Calculated properties

BiAgGe2O6 (space group C2/c) by r2SCAN shifted to the HSE06 gap -> onset of direct absorption at 1 per μm 3.96 eV, theoretical onset above band gap 0.17 eV, onset of direct absorption at 10 per μm 4.42 eV, direct absorption at 589 nm 0.00 per μm, efficiency of an ideal solar cell 0.5 μm thick by direct absorption 0.0 %
ScSrF5 (space group Immm) by r2SCAN shifted to the HSE06 gap -> onset of direct absorption at 1 per μm 9.41 eV, theoretical onset above band gap 0.40 eV, onset of direct absorption at 10 per μm 9.46 eV, direct absorption at 589 nm 0.00 per μm, efficiency of an ideal solar cell 0.5 μm thick by direct absorption 0.0 %
CrZnSi4O10 (space group P4/ncc) by r2SCAN+U shifted to the HSE06 gap -> onset of direct absorption at 1 per μm 4.81 eV, theoretical onset above band gap 0.38 eV, onset of direct absorption at 10 per μm 6.50 eV, direct absorption at 589 nm 0.00 per μm, efficiency of an ideal solar cell 0.5 μm thick by direct absorption 0.0 %
MoMn2CaBa4O12 (space group R3m) by r2SCAN+U shifted to the HSE06 gap -> onset of direct absorption at 1 per μm 3.45 eV, theoretical onset above band gap 0.11 eV, onset of direct absorption at 10 per μm 3.91 eV, direct absorption at 589 nm 0.00 per μm, efficiency of an ideal solar cell 0.5 μm thick by direct absorption 1.4 %
WTl2OF5 (space group I4mm) by r2SCAN+U+rVV10 shifted to the HSE06 gap -> onset of direct absorption at 1 per μm 4.93 eV, theoretical onset above band gap 2.10 eV, onset of direct absorption at 10 per μm 5.15 eV, direct absorption at 589 nm 0.00 per μm, efficiency of an ideal solar cell 0.5 μm thick by direct absorption 0.7 %
Sn5BF13 (space group P2_1/c) by r2SCAN+rVV10 shifted to the HSE06 gap -> onset of direct absorption at 1 per μm 4.96 eV, theoretical onset above band gap 0.04 eV, onset of direct absorption at 10 per μm 5.24 eV, direct absorption at 589 nm 0.00 per μm, efficiency of an ideal solar cell 0.5 μm thick by direct absorption 0.0 %
K2IrCl5·H2O (space group Pnma) by r2SCAN shifted to the HSE06 gap -> onset of direct absorption at 1 per μm 3.87 eV, theoretical onset above band gap 0.45 eV, onset of direct absorption at 10 per μm 5.78 eV, direct absorption at 589 nm 0.00 per μm, efficiency of an ideal solar cell 0.5 μm thick by direct absorption 0.3 %
Na2LiN3H6 (space group P4_2/m) by r2SCAN shifted to the HSE06 gap -> onset of direct absorption at 1 per μm 4.19 eV, theoretical onset above band gap 0.20 eV, onset of direct absorption at 10 per μm 5.33 eV, direct absorption at 589 nm 0.00 per μm, efficiency of an ideal solar cell 0.5 μm thick by direct absorption 0.0 %
BeGdKS3 (space group Cmcm) by r2SCAN shifted to the HSE06 gap -> onset of direct absorption at 1 per μm 3.68 eV, theoretical onset above band gap 0.13 eV, onset of direct absorption at 10 per μm 3.97 eV, direct absorption at 589 nm 0.00 per μm, efficiency of an ideal solar cell 0.5 μm thick by direct absorption 0.6 %
PuSr2KBr8 (space group P2/m) by r2SCAN+rVV10 shifted to the HSE06 gap -> onset of direct absorption at 1 per μm 4.80 eV, theoretical onset above band gap 1.35 eV, onset of direct absorption at 10 per μm 5.96 eV, direct absorption at 589 nm 0.00 per μm, efficiency of an ideal solar cell 0.5 μm thick by direct absorption 0.1 %
RuFrF6 (space group R-3m) by r2SCAN shifted to the HSE06 gap -> onset of direct absorption at 1 per μm 3.93 eV, theoretical onset above band gap 0.01 eV, onset of direct absorption at 10 per μm 5.68 eV, direct absorption at 589 nm 0.00 per μm, efficiency of an ideal solar cell 0.5 μm thick by direct absorption 0.1 %
V3Rb3O8 (space group P-3m1) by r2SCAN+U shifted to the HSE06 gap -> onset of direct absorption at 1 per μm 2.97 eV, theoretical onset above band gap 0.13 eV, onset of direct absorption at 10 per μm 3.74 eV, direct absorption at 589 nm 0.00 per μm, efficiency of an ideal solar cell 0.5 μm thick by direct absorption 3.0 %